PET-OMat-S+D3(BJ) (machine-learned potential) predicts that SbS (space group P-3m1) (-0.5% biaxial strain in the (0001) plane) has a strain energy E<sub>s</sub> of 0.290 meV per atom and an average in-plane normal stress (+ tensile, − compressive) of -0.371 GPa.

MEAM (force field) predicts that L12-ordered CoPt<sub>3</sub> (+1% biaxial strain in the (110) plane) has a strain energy E<sub>s</sub> of 3.070 meV per atom and an average in-plane normal stress (+ tensile, − compressive) of 3.420 GPa.